Simulation summary

Q: What does PET-OMAD-S (machine-learned potential) give for HgCdSTe (space group P3m1) (uniaxial [11$\bar{2}$0] strain of +1.5%, laterally clamped)?
A: The energy relative to the unstrained structure is 1.348 meV per atom and the uniaxial stress σ (positive in tension) is 0.964 GPa.

Task: estimate the DFT (LDA) result for TiMoSe$_{4}$ (space group P$\bar{6}$m2) (remark: doubtful: it includes the strain energy of another functional's geometry).
Answer: E$_{f}$ -0.85 eV atom⁻¹

Q: What does PBE+D3(BJ) give for Sn$_{2}$S$_{3}$Se (space group P3m1) (+2.25% shear, axes [11$\bar{2}$0] and [1$\bar{1}$00])?
A: The energy relative to the unstrained structure is 1.604 meV per atom and the shearing stress is 0.984 GPa.

Task: estimate the Stillinger-Weber (force field) result for a sheet of MoTe$_{2}$ (under an in-plane biaxial strain of +3.6%).
Answer: energy relative to the unstrained structure 29.35 meV per atom and average in-plane stress σ$_{2D}$ (+ tensile, − compressive) 3.285 N/m